Computed values

crystal & space group & case & functional & remark & result \\
\hline
indium monophosphide (InP) & - & Va$_{In}$-mediated Ge$_{In}$ diffusion, doubly negative & RPA+ on r2SCAN's orbitals & r2SCAN's gap at that k-point is only 0.34 eV in one structure, and the RPA is unsure at small gaps; this method missed its lab check & E$_{mig}$ for diffusion in three dimensions 2.63 eV \\
Ga$_2$SiS & I$\bar{4}$2d, no. 122 & vacant sulfur site (VS), at the defect's most favorable μ limit & r2SCAN with HSE06 band edges & further charges may be stable & charge-state +2 formation energy (E$_F$ at the VB maximum) 0.69 eV; charge-state +1 formation energy (E$_F$ at the VB maximum) 1.45 eV; charge-state 0 formation energy (E$_F$ at the VB maximum) 1.85 eV; charge-state -1 formation energy (E$_F$ at the VB maximum) 3.27 eV; charge-state -2 formation energy (E$_F$ at the VB maximum) 4.38 eV \\
Zr$_6$N & P$\bar{3}$1m, no. 162 & (10$\bar{1}$0) facet, top layer 2 Zr, then Zr$_2$N & r2SCAN & - & surface energy per unit area 1.69 J/m^2 \\
dibarium titanate (Ba$_2$TiO$_4$) & P2$_1$/c, no. 14 & fluorine-on-oxygen substitution (FO), Wyckoff position 4e at (0.28, 0.01, 0.57) & r2SCAN with HSE06 band edges & further charges may be stable & PL band width W(300 K) for hole capture by the 0 state 0.74 eV \\
Ac$_3$Si$_2$S$_8$I & C2/c, no. 15 & hydrogen at an interstitial site (H$_{i}$) & r2SCAN+rVV10 with HSE06 band edges & - & (+1/-1) thermodynamic transition level above the valence band edge 2.45 eV; (+1/-1) thermodynamic transition level below the conduction band edge 1.56 eV \\
L21 SnHfPd$_2$ & - & (111) facet, top layer half a plane of Sn, then Pd & r2SCAN & - & outward relaxation of surface Sn atoms relative to the slab center -0.20 angstrom \\
boron disulfide (BS$_2$) & P2$_1$/c, no. 14 & nitrogen-on-sulfur substitution (NS), lattice site 4e (0.24, 0.03, 0.27), growth environment where the defect forms most readily & r2SCAN+rVV10 with HSE06 band edges & - & E$_{form}$ (E$_F$ at midgap) 2.19 eV \\
monoclinic aluminum orthoniobate & C2/m, no. 12 & vanadium-on-niobium substitution & HSE06 & further charges may be stable & (+1/0) thermodynamic transition level above the valence band edge 0.74 eV; (+1/0) thermodynamic transition level below the conduction band edge 3.93 eV; (0/-1) thermodynamic transition level above the valence band edge 2.72 eV; (0/-1) thermodynamic transition level below the conduction band edge 1.95 eV \\
Ni$_3$Hf$_2$Si$_4$ & Cmce, no. 64 & (001) facet, top layer half a plane of Ni, then Si & r2SCAN & - & outward relaxation of surface Ni atoms relative to the slab center -0.24 angstrom \\
Ba2CuWO6 & I4/mmm & (112) surface, ending in half a plane of O over O and Ba2CuWO2, from the bulk band edges & HSE06 & - & IP 7.05 eV \\
Ca2CdP2 & Cmc21 & neutral Ca vacancy, site 4a at 0 0.2 0.35, Ca-rich & r2SCAN & - & defect formation energy 4.10 eV \\
thorium(IV) oxide (ThO$_2$) & Fm$\bar{3}$m, no. 225 & (110) facet, top layer ThO$_2$, then ThO$_2$, from the bulk band edges & r2SCAN & - & IP 5.02 eV \\
ZnO & P63mc & Al on Zn's site, site 2b at 1/3 2/3 0.17, in the growth that favours it most & r2SCAN with HSE06 band edges & - & E$_{form}$ (E$_F$ at midgap) -1.06 eV \\
CuAu-ordered InGaP2 & P-4m2 & Cr on Ga's site, in the growth that favours it most & r2SCAN with HSE06 band edges & - & E$_{form}$ (E$_F$ at midgap) 1.26 eV \\
NASICON-type rubidium zirconium phosphate & - & zirconium self-interstitial (Zr$_{i}$) & HSE06 & further charges may be stable & (+1/0) thermodynamic transition level above the valence band edge 6.12 eV; (+1/0) thermodynamic transition level below the conduction band edge 0.21 eV \\
Zn3InAlO6 & R3m & (11-20) surface, ending in Zn3InAlO6 over Zn3InAlO6 & r2SCAN & - & outward relaxation of surface Zn atoms relative to the slab center -0.23 angstrom; outward relaxation of surface In atoms relative to the slab center -0.04 angstrom; outward relaxation of surface Al atoms relative to the slab center -0.25 angstrom \\
Ir$_4$MgCa$_2$Ge$_3$ & P$\bar{4}$m2, no. 115 & (100) facet, top layer CaMgIr$_2$Ge, then CaIr$_2$Ge$_2$ & r2SCAN & - & workfunction 3.78 eV \\
DyNa$_3$Cl$_6$ & P2$_1$/c, no. 14 & hafnium-on-dysprosium substitution (HfDy) & r2SCAN+rVV10 with HSE06 band edges & further charges may be stable & zero-phonon line (ZPL) for hole capture at q = 0 4.89 eV; E$_{rel}$ (h⁺ capture at q = 0) 0.87 eV; mean energy of the phonons coupled to hole capture by a centre of charge 0 32 meV; lower-bound Huang-Rhys factor for capture of a hole by the defect with charge 0 27.1; classical hole capture barrier from the configuration coordinate diagram (initial charge 0) 4.64 eV; emission peak energy for radiative hole capture in charge state 0 4.02 eV \\
(Ti$_x$Hf$_{1-x}$)$_2$Cu (x = 0.238) & I4/mmm, no. 139 & random alloy & r2SCAN & - & mean atomic volume 17.8 Å³ per atom \\
EuAl2 & Fd-3m & (110) surface, ending in half a plane of Al over EuAl & r2SCAN & - & sphere-integrated magnetic moment of the topmost europium atoms 6.90 Bohr magnetons \\
β-carborundum & - & fluorine-on-carbon substitution (FC) & DD-RSH-CAM & further charges may be stable & no-phonon line energy for electron trapping by the defect in charge state +3 1.31 eV; reorganisation energy λ for electron capture by a centre of charge +3 0.23 eV; ⟨ħω⟩ (e⁻ capture, initial q = +3) 46 meV; lower bound on the electron–phonon coupling strength (Huang–Rhys S) for electron capture at defect charge +3 5.1; classical barrier for nonradiative electron capture in the +3 charge state 1.24 eV; luminescence peak if a centre of charge +3 captures an electron radiatively 1.08 eV \\
Y4Zr3O12 & P-1 & interstitial Zr & r2SCAN with HSE06 band edges & - & (+4/+3) thermodynamic transition level above the valence band edge 3.61 eV; (+4/+3) thermodynamic transition level below the conduction band edge 2.21 eV; (+3/+2) thermodynamic transition level above the valence band edge 3.71 eV; (+3/+2) thermodynamic transition level below the conduction band edge 2.12 eV; (+2/+1) thermodynamic transition level above the valence band edge 4.38 eV; (+2/+1) thermodynamic transition level below the conduction band edge 1.45 eV \\
ordered AgIn$_{0.5}$Al$_{0.5}$Se$_2$ & I$\bar{4}$, no. 82 & nitrogen-on-selenium substitution (NSe) & r2SCAN+rVV10 with HSE06 band edges & - & (0/-1) thermodynamic transition level above the valence band edge 0.46 eV; (0/-1) thermodynamic transition level below the conduction band edge 1.15 eV \\
PtTe & R$\bar{3}$m, no. 166 & dilute Co solute & r2SCAN+rVV10 & it replaces Pt; with a chemical potential of -0.08 eV for the replaced atom & E$_{sol}$ relative to the pure solute element 1.14 eV \\